Simulation summary

Formula  Case  Method  Remark  E_seg at the most stable site (reference: most stable site in bulk Ru, negative = bound) [eV]
Mg at the symmetric tilt GB in hcp Ru with boundary plane (20-21) and tilt axis [1-210]  1.39 solute atoms per nm²  r2SCAN  this method missed its lab check  -0.99